Calculated properties

Calculations on a (1 1 0)-oriented FeNi$_5$ surface in P4/mmm, tetragonal (10.4 Å slab) with PET-OMat-S (machine-learned potential) yield a surface energy of 2.4 J/m2.
Calculations on neutral V$_{Pt}$ in SrPt$_2$ZnIn in I-4m2, tetragonal (25-atom supercell) with HSE12s yield a density of states within about 0.4 eV of the Fermi level of 0.374 states/eV per atom.
With r2SCAN, we obtain for Sc$_4$PtPd$_2$Zn in R-3m, rhombohedral a lattice constant a of 4.662 Å and a lattice constant c of 22.93 Å.
Calculations on PtNiAl$_3$ in P3m1, trigonal with PBEsol yield a density of states within about 0.4 eV of the Fermi level of 0.237 states/eV per atom.